DFT results

According to DFT (r2SCAN), VAlScFeN4 (Pc, no. 7) has an E_form of -1.21 eV atom⁻¹.